First-principles data

[RPBE//r²SCAN+rVV10] alpha-AlF3 (01-12), 6-fold coordinated site, reaction Al* + 3 F* + 2 H(Me2amd)(g) → Al vacancy + AlF(Me2amd)2(g) + 2 HF(g) (Me2amd = N,N'-dimethylacetamidinate) at a top Al atom (originally bonded to 6 F), surface unit cell of 1.92 nm² (remark: r2SCAN+rVV10 missed its lab check on which materials etch): overall reaction energy per atom removed = 3.85 eV
[RPBE//r²SCAN+rVV10] GaF3(01-12) (5-fold-coordinated site), reaction Ga* + 3 F* + 2 H2O(g) → Ga vacancy + GaF(OH)2(g) + 2 HF(g) at a top Ga atom (originally bonded to 5 F), surface unit cell of 2.01 nm² (remark: r2SCAN+rVV10 missed its lab check on which materials etch): overall reaction energy per atom removed = 2.69 eV
[RPBE//r²SCAN+rVV10] fluorinated monoclinic HfO2(-111), with 18.3 F per nm², reaction Hf* + 4 F* + CH3SH(g) → Hf vacancy + HfF3(SCH3)(g) + HF(g) at a top Hf atom (originally bonded to 6 F; already out on the surface, 6.3 Å from its lattice site), in a rebuilt form of the surface, 1.31 nm² cell (remark: r2SCAN+rVV10 missed its lab check on which materials etch; the surface has many rebuilt forms, and lower ones may exist; the surface is metastable, as it has a lower form): overall reaction energy per atom removed = 1.90 eV
[ωB97M-V//r²SCAN+rVV10] fluorinated (110) face of rutile-phase SnO2 carrying 9.3 fluorine atoms per square nanometer, reaction Sn* + 4 F* + 4 CH3OH(g) → Sn vacancy + Sn(OCH3)4(g) + 4 HF(g) at a top Sn atom (originally bonded to 5 O and 1 F), surface unit cell of 1.29 nm² (remark: r2SCAN+rVV10 missed its lab check on which materials etch; sensitive to the slab's thickness): overall reaction energy per atom removed = 7.17 eV